With DFT-r2SCAN, we obtain for a Zn atom (bonded to 4 O; 2.85 Å from the defect) at an O vacancy holding one H (charge +1; as H on metal; the missing O was bonded to 1 In, 1 Ga and 1 Zn; nearest metals Ga at 1.8 Å, In at 2.0 Å, Zn at 2.8 Å, In at 3.4 Å and Zn at 3.7 Å) in amorphous In-Ga-Zn-O (In:Ga:Zn = 5:1:6) (remark: not checked against measurements; a learned potential made the glass; without the cell's charged background, about 0.2 eV higher per unit of positive charge; with the core hole its sign may differ) an initial-state Zn 1s core-level binding energy shift relative to the Zn average in the defect-free film of -0.01 eV and an initial-state Zn 1s core-level shift (CLS) from the same atom's binding energy in the pristine structure of -0.15 eV. Calculations on a Zn atom (neighbours O at 1.85, 1.88, 1.92 and 2.47 Å; nearest metal Ga at 2.94 Å; 3.18 Å from the defect) at interstitial H (charge +1; as a hydroxyl; nearest metals Ga at 2.4 Å, In at 2.7 Å, Zn at 2.9 Å, In at 2.9 Å and Zn at 3.2 Å) in InGaZnO4 (amorphous, low density, 4.75 g/cm³) with DFT-r2SCAN (remark: not checked against measurements; a learned potential made the glass; without the cell's charged background, about 0.2 eV higher per unit of positive charge; with the core hole its sign may differ) yield an initial-state Zn 1s core-level binding energy shift relative to the Zn average in the defect-free film of 0.60 eV and an initial-state Zn 1s core-level shift (CLS) from the same atom's binding energy in the pristine structure of 0.89 eV. With DFT-r2SCAN, we obtain for a Zn atom (bonded to 4 O; 3.12 Å from the defect) at interstitial H (charge -1; as a hydroxyl; nearest metals Ga at 2.5 Å, Ga at 2.6 Å, Zn at 2.7 Å, Zn at 2.7 Å and Zn at 3.0 Å) in amorphous In-Ga-Zn oxide (In:Ga:Zn = 2:1:2) (remark: not checked against measurements; a learned potential made the glass; it may ionize in a larger cell; metals trap two of the electrons, and in HSE06 such forms are almost never as stable as charge +1; includes a lasting rearrangement of the glass; without the cell's charged background, about 0.2 eV higher per unit of positive charge; with the core hole its sign may differ) an initial-state Zn 1s core-level binding energy shift relative to the Zn average in the defect-free film of 0.02 eV and an initial-state Zn 1s core-level shift (CLS) from the same atom's binding energy in the pristine structure of 0.06 eV. Calculations on a Zn atom (bonded to 4 O; to 5 O without the defect; 3.72 Å from the defect) at an O vacancy holding one H (charge +1; as H on metal; the missing O was bonded to 1 In, 1 Ga and 1 Zn; nearest metals Zn at 1.7 Å, In at 2.1 Å, Ga at 2.5 Å, Ga at 3.0 Å and Zn at 3.6 Å) in amorphous In-Ga-Zn oxide (In:Ga:Zn = 2:1:1) with DFT-r2SCAN (remark: not checked against measurements; a learned potential made the glass; includes a lasting rearrangement of the glass; without the cell's charged background, about 0.2 eV higher per unit of positive charge; with the core hole its sign may differ) yield an initial-state Zn 1s core-level binding energy shift relative to the Zn average in the defect-free film of 0.00 eV and an initial-state Zn 1s core-level shift (CLS) from the same atom's binding energy in the pristine structure of -0.02 eV. Calculations on a Zn atom (bonded to 6 O; to 5 O without the defect; 2.66 Å from the defect) at interstitial H (charge +1; as a hydroxyl; nearest metals In at 2.5 Å, In at 2.6 Å, Zn at 2.7 Å, In at 2.8 Å and Zn at 2.8 Å) in amorphous In-Ga-Zn oxide (In:Ga:Zn = 1:1:2) with DFT-r2SCAN (remark: not checked against measurements; a learned potential made the glass; without the cell's charged background, about 0.2 eV higher per unit of positive charge; with the core hole its sign may differ) yield an initial-state Zn 1s core-level binding energy shift relative to the Zn average in the defect-free film of -0.22 eV and an initial-state Zn 1s core-level shift (CLS) from the same atom's binding energy in the pristine structure of 0.18 eV. Calculations on a Zn atom (bonded to 5 O; to 4 O without the defect; 2.75 Å from the defect) at interstitial H (charge +1; as a hydroxyl; nearest metals Zn at 2.4 Å, Zn at 2.5 Å, In at 2.6 Å, Zn at 2.7 Å and Zn at 3.0 Å) in amorphous In-Ga-Zn oxide (In:Ga:Zn = 1:3:2) with DFT-r2SCAN (remark: not checked against measurements; a learned potential made the glass; without the cell's charged background, about 0.2 eV higher per unit of positive charge; with the core hole its sign may differ) yield an initial-state Zn 1s core-level binding energy shift relative to the Zn average in the defect-free film of -0.13 eV and an initial-state Zn 1s core-level shift (CLS) from the same atom's binding energy in the pristine structure of 0.25 eV. Calculations on a Zn atom (bonded to 4 O; 3.06 Å from the defect) at an O vacancy (charge 0; the missing O was bonded to 3 In and 1 Ga; nearest metals In at 1.3 Å, Ga at 2.0 Å, In at 2.4 Å, In at 2.5 Å and Zn at 3.1 Å) in amorphous In-Ga-Zn-O (In:Ga:Zn = 1:2:1) with DFT-r2SCAN (remark: not checked against measurements; a learned potential made the glass; with the core hole its sign may differ) yield an initial-state Zn 1s core-level binding energy shift relative to the Zn average in the defect-free film of 0.20 eV and an initial-state Zn 1s core-level shift (CLS) from the same atom's binding energy in the pristine structure of -0.22 eV. With DFT-r2SCAN, we obtain for a Zn atom (bonded to 4 O; 2.81 Å from the defect) at an O vacancy (charge 0; the missing O was bonded to 4 Zn; nearest metals Zn at 1.5 Å, Zn at 1.7 Å, Zn at 2.0 Å, Zn at 2.1 Å and Zn at 2.8 Å) in amorphous Ga-Zn-O with Ga:Zn = 1:5 (remark: not checked against measurements; a learned potential made the glass; with the core hole its sign may differ) an initial-state Zn 1s core-level binding energy shift relative to the Zn average in the defect-free film of 0.31 eV and an initial-state Zn 1s core-level shift (CLS) from the same atom's binding energy in the pristine structure of 0.15 eV. Calculations on a Zn atom (bonded to 4 O and 1 H; to 4 O without the defect; 1.71 Å from the defect) at interstitial H (charge -1; as H on metal; nearest metals Ga at 1.5 Å, Zn at 1.7 Å, Ga at 2.9 Å, Ga at 3.3 Å and Ga at 3.4 Å) in amorphous In-Ga-Zn oxide (In:Ga:Zn = 1:4:1) with DFT-r2SCAN (remark: not checked against measurements; a learned potential made the glass; usually not the lowest form at this charge; without the cell's charged background, about 0.2 eV higher per unit of positive charge; with the core hole its sign may differ) yield an initial-state Zn 1s core-level binding energy shift relative to the Zn average in the defect-free film of 0.15 eV and an initial-state Zn 1s core-level shift (CLS) from the same atom's binding energy in the pristine structure of -0.06 eV. Calculations on a Zn atom (bonded to 4 O; 3.79 Å from the defect) at interstitial H (charge -1; as a hydroxyl; nearest metals Zn at 2.3 Å, Zn at 2.4 Å, Ga at 2.4 Å, Zn at 2.7 Å and Zn at 2.9 Å) in amorphous In-Ga-Zn oxide (In:Ga:Zn = 1:3:6) with DFT-r2SCAN (remark: not checked against measurements; a learned potential made the glass; metals trap two of the electrons, and in HSE06 such forms are almost never as stable as charge +1; without the cell's charged background, about 0.2 eV higher per unit of positive charge; with the core hole its sign may differ) yield an initial-state Zn 1s core-level binding energy shift relative to the Zn average in the defect-free film of 0.08 eV and an initial-state Zn 1s core-level shift (CLS) from the same atom's binding energy in the pristine structure of -0.01 eV. With DFT-r2SCAN, we obtain for a Zn atom (bonded to 4 O; to 3 O without the defect; 2.38 Å from the defect) at interstitial H (charge -1; as a hydroxyl; nearest metals Zn at 2.4 Å, Ga at 2.5 Å, In at 2.7 Å, In at 2.7 Å and In at 2.7 Å) in amorphous In-Ga-Zn-O (In:Ga:Zn = 2:1:3) (remark: not checked against measurements; a learned potential made the glass; metals trap two of the electrons, and in HSE06 such forms are almost never as stable as charge +1; includes a lasting rearrangement of the glass; without the cell's charged background, about 0.2 eV higher per unit of positive charge; with the core hole its sign may differ) an initial-state Zn 1s core-level binding energy shift relative to the Zn average in the defect-free film of 0.21 eV and an initial-state Zn 1s core-level shift (CLS) from the same atom's binding energy in the pristine structure of -0.72 eV. Calculations on a Zn atom (bonded to 4 O; 3.68 Å from the defect) at an O vacancy holding two H (charge 0; as two H on metals; the missing O was bonded to 1 Ga and 3 Zn; nearest metals Zn at 1.6 Å, Ga at 1.9 Å, Zn at 1.9 Å, Zn at 3.0 Å and Zn at 3.2 Å) in amorphous Ga-Zn-O with Ga:Zn = 1:2 with DFT-r2SCAN (remark: not checked against measurements; a learned potential made the glass; with the core hole its sign may differ) yield an initial-state Zn 1s core-level binding energy shift relative to the Zn average in the defect-free film of -0.01 eV and an initial-state Zn 1s core-level shift (CLS) from the same atom's binding energy in the pristine structure of -0.13 eV. With DFT-r2SCAN, we obtain for a Zn atom (neighbours O at 1.92, 1.96 and 1.98 Å; H at 1.74 Å; nearest metal Zn at 2.80 Å; 1.74 Å from the defect) at an O vacancy holding one H (charge +1; as H on metal; the missing O was bonded to 4 Zn; nearest metals Zn at 2.0 Å, Zn at 2.0 Å, Zn at 2.0 Å, Zn at 3.0 Å and Zn at 3.4 Å) in amorphous In-Ga-Zn-O (In:Ga:Zn = 1:1:4) (remark: not checked against measurements; a learned potential made the glass; without the cell's charged background, about 0.2 eV higher per unit of positive charge; with the core hole its sign may differ) an initial-state Zn 1s core-level binding energy shift relative to the Zn average in the defect-free film of 0.72 eV and an initial-state Zn 1s core-level shift (CLS) from the same atom's binding energy in the pristine structure of 0.80 eV. With DFT-r2SCAN, we obtain for a Zn atom (bonded to 4 O; 3.77 Å from the defect) at interstitial H (charge +1; as a hydroxyl; nearest metals Zn at 2.5 Å, In at 2.5 Å, In at 2.7 Å, In at 2.7 Å and In at 2.8 Å) in amorphous In-Zn-O with In:Zn = 1:2 (remark: not checked against measurements; a learned potential made the glass; without the cell's charged background, about 0.2 eV higher per unit of positive charge; with the core hole its sign may differ) an initial-state Zn 1s core-level binding energy shift relative to the Zn average in the defect-free film of 0.38 eV and an initial-state Zn 1s core-level shift (CLS) from the same atom's binding energy in the pristine structure of 0.25 eV. With DFT-r2SCAN, we obtain for a Zn atom (bonded to 4 O; to 5 O without the defect; 2.40 Å from the defect) at an O vacancy (charge 0; the missing O was bonded to 3 In and 1 Zn; nearest metals In at 1.7 Å, In at 2.1 Å, Zn at 2.4 Å, In at 2.7 Å and Zn at 3.1 Å) in amorphous In-Ga-Zn-O (In:Ga:Zn = 4:2:3) (remark: not checked against measurements; a learned potential made the glass; it may ionize in a larger cell; with the core hole its sign may differ) an initial-state Zn 1s core-level binding energy shift relative to the Zn average in the defect-free film of 0.44 eV and an initial-state Zn 1s core-level shift (CLS) from the same atom's binding energy in the pristine structure of 0.55 eV. Calculations on a Zn atom (bonded to 5 O; 3.33 Å from the defect) at interstitial H (charge +1; as a hydroxyl; nearest metals Zn at 2.5 Å, Zn at 2.7 Å, Ga at 2.8 Å, In at 2.8 Å and In at 2.9 Å) in amorphous In-Ga-Zn oxide (In:Ga:Zn = 2:2:1) with DFT-r2SCAN (remark: not checked against measurements; a learned potential made the glass; without the cell's charged background, about 0.2 eV higher per unit of positive charge; with the core hole its sign may differ) yield an initial-state Zn 1s core-level binding energy shift relative to the Zn average in the defect-free film of 0.29 eV and an initial-state Zn 1s core-level shift (CLS) from the same atom's binding energy in the pristine structure of 0.14 eV.